{"formula": "Al9Ga12Ge2P19", "sg": "P1, no. 1", "case": "short dopant–dopant distance", "xc": "r²SCAN", "closest separation of the Ge atom pair [Å]": 3.401}
{"formula": "PtRh2Nb", "sg": "P4/mmm, no. 123", "case": "neutral vacancy on the platinum sublattice, 32-atom supercell, referenced to the pure elements", "xc": "r²SCAN", "formation energy [eV]": 2.9}
{"formula": "FrZnAs", "sg": "P-6m2", "case": "(11-20) surface, 8.5 Å film", "xc": "r²SCAN", "E_vac − E_CBM [eV]": 2.0}
{"formula": "Pb2CdTe3", "sg": "Immm", "case": "(001) surface, 19.9 Å film", "xc": "SCAN+rVV10", "IP [eV]": 4.6}
{"formula": "Nb2AlLuO8", "sg": "P1, no. 1", "xc": "DD-PBE0", "calculated largest energy gap near the Fermi level [eV]": 5.679, "calculated highest occupied to lowest unoccupied eigenvalue gap [eV]": 5.679}
{"formula": "Pd2Ir3CoY8", "sg": "Pm, no. 6", "xc": "PBEsol", "average volume per atom [A^3/atom]": 22}
{"formula": "rhombohedral Sb", "sg": "R-3m, no. 166", "case": "gold substitutional, 1.85% Au-doped", "xc": "r²SCAN+SOC", "N(E) within ~0.4 eV of EF [states/eV per atom]": 0.235}
{"formula": "Ca2MnI6", "sg": "R-3", "xc": "PBEsol+SOC", "magnetic moment [μB per atom]": 0.6}